Calculated properties

| compound | space group | system | method | remark | overall reaction energy, normalized per atom removed [eV] |
|---|---|---|---|---|---|
| ScF3 bulk phase | Pm-3m | etch reaction ScF3(s) + N2H4(g) → ScF3(N2H4)(g) | ωB97M-V//r²SCAN+rVV10 | only r2SCAN+rVV10 has a lab check's verdict | 2.27 |
| BaF2 bulk phase | Fm-3m | etch reaction BaF2(s) + 2 CH4(g) → Ba(CH3)2(g) + 2 HF(g) | RPBE//r²SCAN+rVV10 | only r2SCAN+rVV10 has a lab check's verdict | 8.40 |
| AgCl bulk phase | Fm-3m | etch reaction AgCl(s) + CH3OH(g) → Ag(OCH3)(g) + HCl(g) | RPBE//r²SCAN+rVV10 | only r2SCAN+rVV10 has a lab check's verdict | 2.47 |
| SnF4 (001) surface | - | reaction Sn* + 4 F* + H2O(g) → Sn vacancy + SnF3(OH)(g) + HF(g) at a top Sn atom (originally bonded to 6 F), 1.65 nm² surface cell | HSE06-D3(BJ)//r²SCAN+rVV10 | r2SCAN+rVV10 missed its lab check on which materials etch | 4.22 |
| α-AlF3(01-12) at its sixfold site | - | reaction Al* + 3 F* + 3 iPrOH(g) → Al vacancy + Al(OiPr)3(g) + 3 HF(g) at a top Al atom (originally bonded to 6 F), 1.92 nm² cell | r²SCAN+rVV10 | this method missed its lab check on which materials etch | 7.25 |
| bare CuO(111) | - | reaction Cu* + 2 HCl(g) + 2 PMe3(g) → Cu vacancy holding 2 H + CuCl2(PMe3)2(g) at a top Cu atom (originally bonded to 3 O), 1.39 nm² cell | rev-vdW-DF2//r²SCAN+rVV10 | not checked against measurements; another spin state is close in energy; its electronic state is in doubt; r2SCAN+rVV10 distorts this crystal's cell | -2.93 |
| MnCl2 (10-14) surface | - | reaction Mn* + 2 Cl* + CF3COOH(g) → Mn vacancy + MnCl(CF3COO)(g) + HCl(g) at a top Mn atom (originally bonded to 5 Cl), 1.58 nm² surface cell | RPBE//r²SCAN+rVV10 | r2SCAN+rVV10 missed its lab check on which materials etch | 1.40 |
| LaCl3 (10-10) surface | - | reaction La* + 3 Cl* + 3 Hacnac(g) → La vacancy + La(acnac)3(g) + 3 HCl(g) (acnac = 4-iminopent-2-en-2-olate) at a top La atom (originally bonded to 8 Cl), 1.96 nm² surface cell | RPBE//r²SCAN+rVV10 | r2SCAN+rVV10 missed its lab check on which materials etch | 3.09 |
| bare bixbyite Sc2O3(111) | - | reaction Sc* + 3 CH3COOH(g) → Sc vacancy holding 3 H + Sc(CH3COO)3(g) at a top Sc atom (originally bonded to 5 O), 1.67 nm² cell | rev-vdW-DF2//r²SCAN+rVV10 | r2SCAN+rVV10 missed its lab check on which materials etch | -0.65 |
| β-ZrF4(100) with one additional formula unit of ZrF4 | - | reaction Zr* + 4 F* + 2 H2O(g) → ZrF2(OH)2(g) + 2 HF(g) at the added Zr atom (originally bonded to 6 F), 1.54 nm² surface cell | r²SCAN+rVV10 | this method missed its lab check on which materials etch | 3.13 |
| MgF2 (110) surface | - | reaction Mg* + 2 F* + 2 CF3COOH(g) → Mg vacancy + Mg(CF3COO)2(g) + 2 HF(g) at a top Mg atom (originally bonded to 5 F), 1.58 nm² surface cell | HSE06-D3(BJ)//r²SCAN+rVV10 | r2SCAN+rVV10 missed its lab check on which materials etch | 5.00 |
| CoF2 bulk phase | P42/mnm | etch reaction CoF2(s) + CH4(g) → CoF(CH3)(g) + HF(g) | HSE06-D3(BJ)//r²SCAN+rVV10 | only r2SCAN+rVV10 has a lab check's verdict | 4.47 |
| F-covered bixbyite Y2O3(111) with 3.1 F atoms per nm² | - | reaction Y* + 3 F* + 2 SiI4(g) → Y vacancy + YFI2(g) + 2 SiFI3(g) at a top Y atom (originally bonded to 3 O and 3 F), 1.94 nm² surface cell | ωB97M-V//r²SCAN+rVV10 | r2SCAN+rVV10 missed its lab check on which materials etch | 7.98 |
| ZnF2 bulk phase | P42/mnm | etch reaction ZnF2(s) + 2 Htfac(g) → Zn(tfac)2(g) + 2 HF(g) (tfac = trifluoroacetylacetonate) | ωB97M-V//r²SCAN+rVV10 | only r2SCAN+rVV10 has a lab check's verdict | 1.49 |
| GaF3 bulk phase | R-3c | etch reaction GaF3(s) + 3 C2H6(g) → Ga(C2H5)3(g) + 3 HF(g) | r²SCAN+rVV10 | - | 6.13 |
| fluorinated monoclinic HfO2(-111), with 18.3 F per nm² | - | reaction Hf* + 4 F* + 2 HNMe2(g) → Hf vacancy + HfF2(NMe2)2(g) + 2 HF(g) at a top Hf atom (originally bonded to 6 F; already out on the surface, 6.3 Å from its lattice site), in a rebuilt form of the surface, 1.31 nm² cell | HSE06-D3(BJ)//r²SCAN+rVV10 | r2SCAN+rVV10 missed its lab check on which materials etch; the surface has many rebuilt forms, and lower ones may exist; the surface is metastable, as it has a lower form | 4.60 |
| FeCl2 bulk phase | C2/m | etch reaction FeCl2(s) + pyridine(g) → FeCl2(py)(g) (py = pyridine) | HSE06-D3(BJ)//r²SCAN+rVV10 | only r2SCAN+rVV10 has a lab check's verdict | 0.86 |
| CuI (110) surface | - | reaction Cu* + I* + CH4(g) → Cu vacancy + Cu(CH3)(g) + HI(g) at a top Cu atom (originally bonded to 3 I), 1.52 nm² surface cell | HSE06-D3(BJ)//r²SCAN+rVV10 | r2SCAN+rVV10 missed its lab check on which materials etch; includes a rearrangement of the surface; the vacancy's form may be peculiar to r2SCAN+rVV10 | 6.41 |
| β-PbF2(111) | - | reaction Pb* + 2 F* + HNMe2(g) → Pb vacancy + PbF(NMe2)(g) + HF(g) at a top Pb atom (originally bonded to 7 F), 1.35 nm² cell | HSE06-D3(BJ)//r²SCAN+rVV10 | r2SCAN+rVV10 missed its lab check on which materials etch; may include a rearrangement of the surface; the vacancy's form may be peculiar to r2SCAN+rVV10 | 3.86 |
| CaF2 bulk phase | Fm-3m | etch reaction CaF2(s) + 2 pyridine(g) → CaF2(py)2(g) (py = pyridine) | r²SCAN+rVV10 | - | 2.57 |
| fivefold-coordinated site on FeF3(01-12) | - | reaction Fe* + 3 F* + 3 HCl(g) → Fe vacancy + FeCl3(g) + 3 HF(g) at a top Fe atom (originally bonded to 5 F), 1.33 nm² surface cell | ωB97M-V//r²SCAN+rVV10 | r2SCAN+rVV10 missed its lab check on which materials etch | 4.06 |
| fluorinated α-Al2O3(0001), θ(F) = 15.3 nm⁻² | - | reaction Al* + 3 F* + 2 NH3(g) → Al vacancy + AlF(NH2)2(g) + 2 HF(g) at a top Al atom (originally bonded to 3 O and 3 F), 1.37 nm² surface cell | ωB97M-V//r²SCAN+rVV10 | r2SCAN+rVV10 missed its lab check on which materials etch | 6.48 |
| bare Cr2O3(01-12) | - | reaction Cr* + 3 CH3COOH(g) → Cr vacancy holding 3 H + Cr(CH3COO)3(g) at a top Cr atom (originally bonded to 5 O), 1.32 nm² cell | r²SCAN+rVV10 | this method missed its lab check on which materials etch; the last uptake includes an O atom's return to its site | -1.41 |
| CdF2(111) | - | reaction Cd* + 2 F* + 2 Ga(NMe2)3(g) → Cd vacancy + Cd(NMe2)2(g) + 2 GaF(NMe2)2(g) at a top Cd atom (originally bonded to 7 F), 1.50 nm² cell | r²SCAN+rVV10 | this method missed its lab check on which materials etch | 4.64 |